Computed values

Q: What does r2SCAN+rVV10 shifted to the HSE06 gap give for trigonal YH2Br [P-3m1]?
A: The n(0) is 2.24, the clamped-ion dielectric permittivity ε(∞) is 5.01, the n at 589 nm is 2.39, the birefringence in the long-wavelength limit is 0.146, the birefringence at 589 nm is 0.243 and the optical absorption edge at 1 μm⁻¹ (direct transitions only) is 2.69 eV.

Task: estimate the r2SCAN+rVV10 result for Tl5Mg3Br12 [P-62m].
Answer: lightness in the CIE L*a*b* color space 41, CIE 1976 a* coordinate -2, CIE b* -4 and C*_ab 5